Within HISS, N on O's site in amorphous InGaZnO4 of low density (4.75 g/cm³) (at an O site originally bonded to Ga at 1.82 Å, In at 2.15 Å, In at 2.16 Å) (remark: a learned potential made the glass; not checked against measurements, and a related check on crystals missed; one site in one model) is found to have a reaction energy of filling the O vacancy (negative if favourable) (from ½N2, charge 0 when empty and -1 when filled, Fermi level at the conduction band minimum) of -0.34 eV and a reaction energy of filling the O vacancy (negative if favourable) (from ½N2, charge +2 when empty and -1 when filled, Fermi level at the conduction band minimum) of -1.56 eV.